According to PBE+D3, an ultrathin sheet of tetragonal LaOBiS₂ (1L) has an electron affinity of 4.3 eV.
According to PBE, GeSiN2S (Cm) has an avg. distance from S to its 2 NNs of 2.187 Å.